Computed values

| compound | space group | case | functional | remark | heat of formation [eV atom⁻¹] |
|---|---|---|---|---|---|
| Ba2Sr2Hg3Ga | Pm | 2 + 2 superlattice | GGA-PBEsol | - | -0.49 |
| Nb2NiPtGe2 | Pmc21, no. 26 | m/n superlattice, m = 1, n = 1 | PET-OMat-S (machine-learned potential) | - | -0.53 |
| Pd4Ag2AlGa | Pmmm | 1 + 1 superlattice | WC | doubtful: it includes the strain energy of another functional's geometry | -0.52 |
| HfTiFe3As2 | R3m, no. 160 | m/n superlattice, m = 1, n = 1 | vdW-DF2 | doubtful: it includes the strain energy of another functional's geometry | -0.20 |
| Cd2MgSe2Te | Imm2 | - | DFT-LDA | doubtful: it includes the strain energy of another functional's geometry | -0.65 |
| antiperovskite Sc3InC | - | - | GGA-PBEsol | - | -0.73 |
| YScN2 | P4/mmm, no. 123 | m/n superlattice, m = 3, n = 3 | r²SCAN | - | -2.06 |
| PdPtAuZn | P4/mmm, no. 123 | m/n superlattice, m = 2, n = 2 | HSE | - | -0.40 |
| TiAl2 | Cmmm | - | MS-PBEl | - | -0.43 |
| Hf4Mo | C2/m, no. 12 | - | r²SCAN | - | 0.04 |
| ScHfN2 | P4/mmm, no. 123 | - | r²SCAN | - | -2.18 |
| CuSiAsTe | R3m | - | PET-OMat-S (machine-learned potential) | - | 0.00 |